Simulation summary

crystal & symmetry & method & magnetic moment [μB per atom] \\
\hline
ScRbP$_{2}$O$_{7}$ & R3m, #160 & PBEsol & 0.00 \\